{"formula": "LaO3", "sg": "Cmcm", "xc": "r²SCAN", "a-axis lattice constant [Å]": 4.077, "cell length b [Å]": 12.55, "c [Å]": 4.198, "volumetric mass density [g/cm^3]": 5.780, "mean nearest-neighbor separation [Å]": 1.827, "shortest interatomic distance [Å]": 1.318}
{"formula": "In2Cu2Sn", "sg": "C2/c", "xc": "r²SCAN", "Debye temperature derived from elastic moduli [K]": 239.6}
{"formula": "Sr2Pd2Ag", "sg": "P4/mbm", "case": "(100) facet, t_film = 11.1 Å", "xc": "LDA", "remark": "doubtful: it includes the strain energy of another functional's geometry", "surface energy γ [J m-2]": 0.90}
{"formula": "AlN (aluminum nitride)", "sg": "F-43m", "case": "Cr on the Al site, on 1 of 27 sublattice sites", "xc": "r2SCAN+rVV10", "energy of substitution [eV]": 3.52}
{"formula": "Cs2PdHgCl6", "sg": "I4/mmm", "case": "(100) facet, t_film = 7.4 Å", "xc": "optB88-vdW", "ionization energy [eV]": 5.99}
{"formula": "NbWTe4", "sg": "P-3m1", "case": "neutral missing Nb atom, 48-site supercell", "xc": "r2SCAN+rVV10", "remark": "doubtful: the cells may differ in a second way, such as a distortion that only some of them made, so their differences needn't come from the stated change", "displacement d_max of the most displaced host atom [Å]": 0.106}
{"formula": "MgInAlTe4", "sg": "I-4", "case": "Cd on the In site, on 1 of 5 sublattice sites", "xc": "PBEsol", "calculated widest gap in the density of states around E_F [eV]": 1.300, "calculated ε(lowest unoccupied) − ε(highest occupied) [eV]": 0.000}
{"formula": "Nb5Te", "sg": "C2/m", "xc": "HSE06", "D(E) averaged from about 0.4 eV below to about 0.4 eV above E_F [states/eV per atom]": 0.528}
{"formula": "RuIr2Co2", "case": "slab model of the (0001) surface, film thickness ~10 Å, plane indexed on the ordered lattice, Rh replacing the outermost Ir atoms", "xc": "PBEsol+SOC", "E_vac − E_F [eV]": 5.23}
{"formula": "Sr2Cu2HfSe5", "sg": "C2/m", "case": "(010) facet, t_film = 4.0 Å", "xc": "PBEsol", "surface energy γ [J m-2]": 0.46}
{"formula": "Sc2Ni3Zn", "sg": "P63/mmc", "xc": "r²SCAN", "a-axis lattice constant [Å]": 4.997, "c [Å]": 7.797, "volumetric mass density [g/cm^3]": 6.526, "mean nearest-neighbor separation [Å]": 2.564, "shortest interatomic distance [Å]": 2.443}
{"formula": "TiAlN", "sg": "I-4m2", "xc": "r²SCAN", "D(E) averaged from about 0.4 eV below to about 0.4 eV above E_F [states/eV per atom]": 0.541}
{"formula": "ordered In0.6Al0.4As0.2Sb0.8", "sg": "C2", "case": "neutral interstitial Al, 30-atom cell, μ_i = μ_i(pure element)", "xc": "HSE06", "remark": "doubtful: it includes the strain energy of another functional's geometry", "formation energy [eV]": 2.67}
{"formula": "CuAg3Hg2Si2Se4Te4", "sg": "C2", "xc": "PBEsol", "median optical transition energy [eV]": 2.898, "enthalpy of mixing ΔH_mix from the Aem2 end members Cu2HgSiSe2Te2 and Ag2HgSiSe2Te2 [meV per atom]": -6.012}
{"formula": "LaZrPd6", "sg": "P4/mmm", "xc": "HSE06", "D(E) averaged from about 0.4 eV below to about 0.4 eV above E_F [states/eV per atom]": 0.156}
{"formula": "Fr2MgS2", "sg": "Ibam", "xc": "r²SCAN", "average volume per atom [Å^3/atom]": 35.2}
{"formula": "MnFeSi2", "sg": "P21", "case": "(100) facet, t_film = 13.3 Å", "xc": "HSE06", "D(E) averaged from about 0.2 eV below to about 0.2 eV above E_F [states/eV per atom]": 0.195, "spin polarization near E_F [%]": -4.93, "largest local spin magnetic moment μ_spin [μB]": 3.614}
{"formula": "CdSn2I6", "sg": "C2/m", "case": "freestanding sheet, 1-layer", "xc": "PET-OMAD-S+D3(BJ) (machine-learned potential)", "energy of cleavage [J m-2]": 0.33}
{"formula": "TiMoS4", "sg": "P-6m2", "xc": "GFN1-xTB (tight binding)", "remark": "doubtful: it relaxed to a cell whose proportions differ from the given one's by over 8%", "D(E) averaged from about 0.4 eV below to about 0.4 eV above E_F [states/eV per atom]": 0.465, "shear modulus (VRH average) [GPa]": 18.25, "isotropic Young's modulus in the Voigt–Reuss–Hill (VRH) scheme [GPa]": 49.25, "elastic stiffness constant C11 [GPa]": 138.6, "elastic stiffness constant C12 [GPa]": 49.43, "elastic stiffness constant C13 [GPa]": 15.42}
{"formula": "AcLaTl2TeSe3", "sg": "Pm", "xc": "HSE06", "shear modulus (VRH average) [GPa]": 17.56, "isotropic Young's modulus in the Voigt–Reuss–Hill (VRH) scheme [GPa]": 44.37, "enthalpy of mixing ΔH_mix from the P2/m end members AcLaTl2Se4 and AcLaTl2Te4 [meV per atom]": 2.817, "polycrystalline Poisson's ratio ν (Hill average)": 0.264, "polycrystalline P-wave velocity [km/s]": 2.850, "polycrystalline shear wave velocity [km/s]": 1.614}
{"formula": "Au3Cu5Sn8", "sg": "P3m1", "xc": "r²SCAN", "a-axis lattice constant [Å]": 4.224, "c [Å]": 20.90}
{"formula": "CaPd2GeSi", "sg": "I4mm", "case": "(100) facet, t_film = 8.4 Å", "xc": "PBEsol", "D(E) averaged from about 0.2 eV below to about 0.2 eV above E_F [states/eV per atom]": 0.567}
{"formula": "TaIr", "sg": "Pmma", "case": "Nb on the Ta site (site 2 of 2), 4.17% Nb-doped", "xc": "HSE06", "remark": "doubtful: the cells may differ in a second way, such as a distortion that only some of them made, so their differences needn't come from the stated change", "D(E) averaged from about 0.4 eV below to about 0.4 eV above E_F [states/eV per atom]": 0.361}
{"formula": "YPtGa4", "sg": "Cmcm", "xc": "PET-MAD-S 1.6 (machine-learned potential)", "shear modulus (VRH average) [GPa]": 39.95, "isotropic Young's modulus in the Voigt–Reuss–Hill (VRH) scheme [GPa]": 104.5, "polycrystalline Poisson's ratio ν (Hill average)": 0.308, "polycrystalline P-wave velocity [km/s]": 4.097, "polycrystalline shear wave velocity [km/s]": 2.157, "Debye temperature derived from elastic moduli [K]": 273.3}